Within rev-vdW-DF2, the reaction MoO2Cl2* → MoO2Cl* + Cl* on Si-terminated tetragonal MoSi2(112) precovered with 4.0 N(CH3)2 per nm² (1.24 nm² cell) (remark: the saddle has no imaginary mode on a rigid slab; the surface itself rearranges) is found to have a length of the breaking Mo-Cl bond in the transition state of 3.44 Å, a net charge on the adsorbate at the saddle point (Bader partitioning) of -3.16 e and a ΔZPE‡ (forward) of -0.01 eV.

the reaction MoO2Cl2* + Si* → MoO2Cl* + SiCl* on Mo(321) precovered with 5.4 Si per nm² (1.11 nm² cell) was studied in rev-vdW-DF2 (remark: the barrier may be too low, as DFT didn't follow the whole path), where its length of the breaking Mo-Cl bond in the transition state equals 2.58 Å, its d(Cl–Si) at the transition state for the incipient bond equals 2.26 Å, its magnitude of the TS imaginary frequency with the slab atoms held fixed equals 33 cm^-1, its net charge on the adsorbate at the saddle point (Bader partitioning) equals -2.28 e and its ΔZPE‡ (forward) equals 0.00 eV.